DFT results

Within transition-state theory on optB88-vdW//r²SCAN+rVV10, the reaction [C3H3N2]* + Ru(tmm)(CO)3 → [C3H3N2]Ru(tmm)(CO)2* + CO (Ru(tmm)(CO)3 = tricarbonyl(trimethylenemethane)ruthenium) at a full inhibitor layer of imidazole (bound by imidazole → C3H3N2* + ½ H2; 3.9 per nm²) on clean TiN(100) (1.78 nm² cell, gas at 10 Pa) (remark: not checked against measurements; a higher saddle may lie on the way; from a constrained structure, not a true saddle; its electronic state is in doubt; other bonds change too; the top may be a constrained point on the way into the layer; with estimated vibrations) is found to have a log kb (base 10, backward reaction, s⁻¹) at 250 °C of 5.0 and a log10 of the reaction probability at 250 °C of -13.4.
Within transition-state theory on optB88-vdW//r²SCAN+rVV10, the reaction MoO2Cl2 → MoO2Cl* + Cl* (with one of the surface's O pulled off it and onto the Mo in the product's settled form) on amorphous HfO2 with 6.7 F per nm² (1.19 nm² cell, gas at 10 Pa) (remark: r2SCAN+rVV10 missed its lab check on sticking probabilities; one patch of a glass that a learned potential made; the slab has a lower form) is found to have a log kb (base 10, backward reaction, s⁻¹) at 250 °C of 2.3.
Within transition-state theory on r²SCAN+rVV10, the reaction Ru(EtCp)(NC4H4) → C11H12NRu* + H* (by C-H scission; Ru(EtCp)(NC4H4) = (ethylcyclopentadienyl)(pyrrolyl)ruthenium) on bare Co(0001) (0.84 nm² cell, gas at 10 Pa) (remark: this method missed its lab check on sticking probabilities; a higher saddle may lie on the way; crowded by its periodic images) is found to have a log kb (base 10, backward reaction, s⁻¹) at 250 °C of 7.5.
The reaction Ru(dmbd)(CO)2* + H2 → RuH(dmbd)(CO)2* + H* (with that H on an atom that held the fragment) on amorphous MoO3 with 4.1 OH per nm² (a model of molybdenum's native oxide), carrying the product of Ru(dmbd)(CO)3 → Ru(dmbd)(CO)2* + CO (1.46 nm² cell, gas at 10 Pa) was studied in transition-state theory on optB88-vdW//r²SCAN+rVV10 (remark: not checked against measurements; from a constrained structure, not a true saddle; its electronic state is in doubt; one patch of a glass that a learned potential made; the precursor's own reaction is doubtful; the reference surface relaxed to a lower form; with estimated vibrations), where its log kb (base 10, backward reaction, s⁻¹) at 250 °C equals 1.5.
Within transition-state theory on r²SCAN+rVV10, the reaction TiBr4 → TiBr3* + Br* at a full inhibitor layer of (dimethylamino)trimethylsilane (bound by SiMe3(NMe2) → SiC5H14N* + ½ H2; 1.9 per nm²) on clean (0001) facet of Ru (1.57 nm² cell, gas at 10 Pa) (remark: not checked against measurements; from a constrained structure, not a true saddle; the inhibitors move aside, over an unknown barrier; the top may be a constrained point on the way into the layer; with estimated vibrations) is found to have a log kb (base 10, backward reaction, s⁻¹) at 400 °C of -1.9.
Within transition-state theory on optB88-vdW//r²SCAN+rVV10, the reaction Hf(NMe2)4 → C8H23HfN4* + H* (by C-H scission; Hf(NMe2)4 = tetrakis(dimethylamido)hafnium) at a full inhibitor layer of aniline (bound by aniline → C6H6N* + ½ H2; 3.9 per nm²), less one molecule per cell, on clean (100) facet of Cu (1.01 nm² cell, gas at 10 Pa) (remark: not checked against measurements; a product has no bond to the surface, and might desorb; from a constrained structure, not a true saddle; the inhibitors move aside, over an unknown barrier; with estimated vibrations) is found to have a log kb (base 10, backward reaction, s⁻¹) at 250 °C of 9.2.
The reaction O-H* + MoF6 → O-MoF5* + HF on OH/H-terminated Si₀.₅Ge₀.₅(100) (Si-OH and Ge-H on every dimer, alternating from side to side along the row) (1.22 nm² cell, gas at 10 Pa) was studied in transition-state theory on rev-vdW-DF2//r²SCAN+rVV10 (remark: this method missed its lab check on sticking probabilities; one random arrangement of the alloy), where its log kb (base 10, backward reaction, s⁻¹) at 250 °C equals 4.1 and its log10 of the reaction probability at 250 °C equals -1.7.
The reaction MoCl5 → MoCl5* (between the inhibitors) at a full inhibitor layer of 1-octanethiol (bound by OctSH → C8H17S* + ½ H2; 6.1 per nm²), less one molecule per cell, on bare W(110) (1.48 nm² cell, gas at 10 Pa) was studied in transition-state theory on optB88-vdW//r²SCAN+rVV10 (remark: not checked against measurements; from a constrained structure, not a true saddle; the inhibitors move aside, over an unknown barrier; the top may be a constrained point on the way into the layer; with estimated vibrations), where its log kb (base 10, backward reaction, s⁻¹) at 400 °C equals -8.9 and its log10 of the reaction probability at 400 °C equals -2.1.
Within transition-state theory on optB88-vdW//r²SCAN+rVV10, the reaction Ru(dmpd)* + H2 → RuH(dmpd)* + H* (with that H on an atom that held the fragment) on hydroxylated monoclinic ZrO2(-111), with 4.5 bridging OH per nm², carrying the product of O-H* + Ru(dmpd)2 → O-Ru(dmpd)* + Hdmpd (1.33 nm² cell, gas at 10 Pa) (remark: not checked against measurements; the precursor's own reaction is doubtful) is found to have a log kb (base 10, backward reaction, s⁻¹) at 250 °C of 7.8.
Within transition-state theory on r²SCAN+rVV10, the reaction [C6H5N]H* + Ru(EtCp)2 → [C6H5N]Ru(EtCp)* + EtCpH (Ru(EtCp)2 = bis(ethylcyclopentadienyl)ruthenium) at a full inhibitor layer of aniline (bound by aniline → C6H6N* + H*; 2.7 per nm²), less one molecule per cell, on bare a-Al₂O₃ (1.11 nm² cell, gas at 10 Pa) (remark: not checked against measurements; one patch of a glass that a learned potential made; with estimated vibrations) is found to have a log kb (base 10, backward reaction, s⁻¹) at 250 °C of 1.0, an Ea for desorption of the gaseous product (Arrhenius, 250 °C) of 0.68 eV, a lg(A/s⁻¹), desorption of the gaseous product, T = 250 °C of 17.9, a log10(k_des/s⁻¹) of the gaseous product at 250 °C of 11.4 and a log10 of the reaction probability at 250 °C of -28.5.
The reaction Mo(NtBu)2(NMe2)* + H2 → MoH(NtBu)2* + HNMe2 on β-Si3N4(0001) with 6.0 OH and 6.0 NH per nm², carrying the product of O-H* + Mo(NtBu)2(NMe2)2 → O-Mo(NtBu)2(NMe2)* + HNMe2 (1.50 nm² cell, gas at 10 Pa) was studied in transition-state theory on optB88-vdW//r²SCAN+rVV10 (remark: not checked against measurements; the precursor's own reaction is doubtful; the reference surface relaxed to a lower form; the slab has a lower form), where its log kb (base 10, backward reaction, s⁻¹) at 250 °C equals 1.2, its Ea for desorption of the gaseous product (Arrhenius, 250 °C) equals 0.92 eV, its log10(k_des/s⁻¹) of the gaseous product at 250 °C equals 8.8 and its log10 of the reaction probability at 250 °C equals -17.0.
Within transition-state theory on r²SCAN+rVV10, the reaction Hf(NMe2)4 → C8H23HfN4* + H* (by C-H scission, on the surface's metal atoms; Hf(NMe2)4 = tetrakis(dimethylamido)hafnium) on bare β-Mo2N(001) (1.44 nm² cell, gas at 10 Pa) (remark: this method missed its lab check on sticking probabilities; its electronic state is in doubt; r2SCAN+rVV10's magnetism here may be an artefact; the slab has a lower form) is found to have a log kb (base 10, backward reaction, s⁻¹) at 250 °C of 4.8.
Within transition-state theory on rev-vdW-DF2//r²SCAN+rVV10, the reaction Hf(NMe2)4 → C8H23HfN4* + H* (by C-H scission; Hf(NMe2)4 = tetrakis(dimethylamido)hafnium) at a full inhibitor layer of butanal (bound by butanal → C4H7O* + ½ H2; 5.4 per nm²) on clean (111) facet of Pt (1.67 nm² cell, gas at 10 Pa) (remark: not checked against measurements; a product has no bond to the surface, and might desorb; an unconfirmed saddle; the inhibitors move aside, over an unknown barrier; the reference layer relaxed to a lower form; with estimated vibrations) is found to have a log kb (base 10, backward reaction, s⁻¹) at 250 °C of 7.4.
Within transition-state theory on r²SCAN+rVV10, the reaction [C2H3O2]* + Hf(NMe2)4 → NMe2* + [C2H3O2]Hf(NMe2)3* (Hf(NMe2)4 = tetrakis(dimethylamido)hafnium) at a full inhibitor layer of acetic acid (bound by AcOH → C2H3O2* + H*; 3.2 per nm²) on bare TiSi₂ (C54) (001) (1.57 nm² cell, gas at 10 Pa) (remark: not checked against measurements; from a constrained structure, not a true saddle; the slab has a lower form; with estimated vibrations) is found to have a log kb (base 10, backward reaction, s⁻¹) at 250 °C of 11.7.
Within transition-state theory on rev-vdW-DF2//r²SCAN+rVV10, the reaction Ru(dmbd)(CO)2* + H2 → Ru(dmbd)(CO)2(H2) (which leaves the surface) on wurtzite CoO(0001) with 5.7 bridging OH per nm² (a model of cobalt's native oxide), carrying the product of Ru(dmbd)(CO)3 → Ru(dmbd)(CO)2* + CO (1.40 nm² cell, gas at 10 Pa) (remark: not checked against measurements; other bonds change too; this method nearly closes the oxide's gap) is found to have a log kb (base 10, backward reaction, s⁻¹) at 250 °C of 7.2.
Within transition-state theory on rev-vdW-DF2//r²SCAN+rVV10, the reaction MoCl5 → MoCl4* + Cl* at a full inhibitor layer of (dimethylamino)trimethylsilane (bound by SiMe3(NMe2) → SiC5H14N* + H*; 2.7 per nm²) on pristine Si–Co–Si trilayer-terminated CoSi₂(111) (1.10 nm² cell, gas at 10 Pa) (remark: not checked against measurements; from a constrained structure, not a true saddle; includes a rearrangement of the surface; other bonds change too; the inhibitors move aside, over an unknown barrier; the top may be a constrained point on the way into the layer; with estimated vibrations) is found to have a log kb (base 10, backward reaction, s⁻¹) at 400 °C of 2.5.
Within transition-state theory on rev-vdW-DF2//r²SCAN+rVV10, the reaction Mo(PhEt)2 → Mo(PhEt)* + PhEt (Mo(PhEt)2 = bis(ethylbenzene)molybdenum) on amorphous InGaZnO₄ with 6.9 OH per 100 Å² of surface (1.16 nm² cell, gas at 10 Pa) (remark: this method missed its lab check on sticking probabilities; a lower path may exist; crowded by its periodic images; one patch of a glass that a learned potential made; the slab has a lower form) is found to have a log kb (base 10, backward reaction, s⁻¹) at 250 °C of 2.0 and a log10 of the reaction probability at 250 °C of -9.0.
Within transition-state theory on rev-vdW-DF2//r²SCAN+rVV10, the reaction Hf(NMe2)4 → C8H23HfN4* + H* (by C-H scission, on the surface's metal atoms; Hf(NMe2)4 = tetrakis(dimethylamido)hafnium) at a full inhibitor layer of butanethiol (bound by BuSH → C4H9S* + ½ H2; 5.0 per nm²), less one molecule per cell, on Mo(110), with half a layer of O in threefold hollows (2×1) (1.82 nm² cell, gas at 10 Pa) (remark: not checked against measurements; a product has no bond to the surface, and might desorb; an unconfirmed saddle; the inhibitors move aside, over an unknown barrier; the reference layer relaxed to a lower form; with estimated vibrations) is found to have a log kb (base 10, backward reaction, s⁻¹) at 250 °C of 8.8.
Within transition-state theory on r²SCAN+rVV10, the reaction O-H* + Mo(NMe2)4 → O-Mo(NMe2)3* + HNMe2 (Mo(NMe2)4 = tetrakis(dimethylamido)molybdenum) on disordered RuO2 layer on Ru(0001), with 3.8 OH per nm² (a model of ruthenium's native oxide) (1.57 nm² cell, gas at 10 Pa) (remark: this method missed its lab check on sticking probabilities; a lower path may exist; one patch of a glass that a learned potential made) is found to have a log kb (base 10, backward reaction, s⁻¹) at 250 °C of 10.9 and a log10 of the reaction probability at 250 °C of 0.0.
The reaction Ru(EtCp)2 → RuC14H17* + H* (Ru(EtCp)2 = bis(ethylcyclopentadienyl)ruthenium) at a full inhibitor layer of aniline (bound by aniline → C6H6N* + H*; 1.4 per nm²), less one molecule per cell, on SiO₂ (amorphous, dried, strained exposed Si, 1.4 free OH/nm²) (1.45 nm² cell, gas at 10 Pa) was studied in transition-state theory on HSE06-D3(BJ)//r²SCAN+rVV10 (remark: not checked against measurements; an unconfirmed saddle; one patch of a glass that a learned potential made; the slab has a lower form; with estimated vibrations), where its log kb (base 10, backward reaction, s⁻¹) at 250 °C equals -5.2 and its log10 of the reaction probability at 250 °C equals -4.5.
The reaction Ta(NMe2)5 → Ta(NMe2)4* + NMe2* (Ta(NMe2)5 = pentakis(dimethylamido)tantalum) at a full inhibitor layer of aniline (bound by aniline → C6H6N* + ½ H2; 3.9 per nm²), less one molecule per cell, on bare cubic TaN(100), distorted (1.54 nm² cell, gas at 10 Pa) was studied in transition-state theory on r²SCAN+rVV10 (remark: not checked against measurements; a product has no bond to the surface, and might desorb; from a constrained structure, not a true saddle; its electronic state is in doubt; the ideal slab's distortion is peculiar to this cell; with estimated vibrations), where its log kb (base 10, backward reaction, s⁻¹) at 250 °C equals -2.1.
Within transition-state theory on rev-vdW-DF2//r²SCAN+rVV10, the reaction O-H* + MoCl5 → O-MoCl4* + HCl on a-Si₂N₂O with mixed termination (1.7 NH₂ + 3.4 OH + 3.4 NH per nm²) (1.18 nm² cell, gas at 10 Pa) (remark: this method missed its lab check on sticking probabilities; its edge-sharing tetrahedra may be unusually reactive; one patch of a glass that a learned potential made; the products lie above the transition state; the saddle may be that of another motion; the slab has a lower form) is found to have a log kb (base 10, backward reaction, s⁻¹) at 250 °C of 10.3 and a log10 of the reaction probability at 250 °C of 0.0.